Computed values

Q: What does DFT (LDA) give for BaNiSn₃ (space group I4mm, no. 107) (compare: mixture)?
A: The calculated LDA band gap is 0.00 eV.